Calculated properties

barium-doped tetragonal Hf0.5Zr0.5O2 (space group P42/nmc) with Ba on 3.12% of its cation sites and compensating vacancies on 1.56% of its O sites, polar-phase (001) in-plane lattice, ε∥ = -1%, this phase in its lowest-energy epitaxial orientation, single quasirandom Zr16Hf15BaO63 supercell; r²SCAN+rVV10 (remark: the tetragonal cell is distorted, and is tetragonal only on average); crystal density 8.168 g/cc; effective infrared-active mode frequency 247 cm^-1
TaCl5 adsorbed on α-cristobalite SiO2(101) with 4.9 Si-CH3 per nm², coverage 0.61 per nm², intact; rev-vdW-DF2//r²SCAN+rVV10 (remark: not checked against measurements); binding energy to the surface (negative if bound) -0.29 eV
ZrSiO4 [I41/amd], Ga on Zr's site; DD-RSH-CAM (remark: the carriers may be the host's own; a charge may not be stable; a further charge may be stable; this method missed its lab check); minimum stable charge state -3 e
cubic gallium(III) arsenide, gallium monovacancy, charge 0, spin 3/2, about C3v symmetry, nucleus: Ga with 4 As at 2.45 to 2.47 Å, 4.63 Å from the atom with the most spin, mean of 6 alike; DD-PBE0 on HSE06 geometries; Voronoi atomic spin population ρ 0.023 electrons
the gas-phase reaction GeH3(OH) → GeH2 + H2O; CCSD(T)//PBE0-D3(BJ) (remark: not checked against measurements); enthalpy of activation at 298 K (one step) 243.0 kJ mol⁻¹
V_O in amorphous In-Ga-Zn-O (In:Ga:Zn = 3:1:2 at. ratio), 168-atom model no. 2; r²SCAN + transition-state theory (remark: a learned potential made the glass; not checked against measurements); Ea(D) of the defect (q = +2, 100–400 °C) 1.53 eV; common logarithm of the pre-exponential diffusion constant D₀ in cm² s⁻¹, charge state +2, 100 to 400 °C -2.0
monoclinic HfO2 [P21/c], Au on Hf's site, charge 0, spin 1/2, about C1 symmetry, nucleus: Hf with 7 O at 2.07 to 2.16 Å, 2.07 Å from the atom with the most spin; r²SCAN on HSE06 geometries (remark: this charge is never the stable one); Voronoi atomic spin population ρ -0.017 electrons
Al segregated at the Σ5 (310)[001] symmetric tilt grain boundary in fcc Rh, X_Rh substitutional at the GB, distance to GB plane 2.3 Å, one X atom per 0.91 nm²; r2SCAN (remark: this method missed its lab check); ΔE_seg (bulk Rh substitutional reference, negative = exothermic segregation) -0.01 eV